| crystal | space group | functional | mean interband ε2 from 800 to 2500 nm |
|---|---|---|---|
| CaCrFeC<sub>2</sub> | I-4m2, no. 119 | r²SCAN | 18 |
| ScZr<sub>3</sub> | Pmm2, no. 25 | r²SCAN | 44 |
| La<sub>8</sub>Si<sub>5</sub>Sb | I-4, no. 82 | r²SCAN | 22 |
| La<sub>3</sub>AgAl<sub>3</sub>Sn<sub>2</sub> | P-62m, no. 189 | r²SCAN | 31 |
| ZrTa3B4 | Pmm2 | r²SCAN | 29 |
| La<sub>4</sub>CO<sub>3</sub> | P2/c, no. 13 | r²SCAN | 2.4 |
| Y<sub>3</sub>Pd<sub>7</sub>As<sub>4</sub> | C2/m, no. 12 | r²SCAN | 27 |
| Pd<sub>8</sub>InBi<sub>2</sub> | Immm, no. 71 | r²SCAN | 43 |
| IrPt<sub>2</sub> | P-3m1, no. 164 | r²SCAN | 78 |
| ScHfAu6 | Pmm2 | r²SCAN | 33 |
| Sr<sub>2</sub>Ga<sub>3</sub>Al<sub>4</sub>Si | P-4m2, no. 115 | r²SCAN | 19 |
| CaZn<sub>2</sub>Sn<sub>2</sub> | P2<sub>1</sub>/m, no. 11 | r²SCAN | 21 |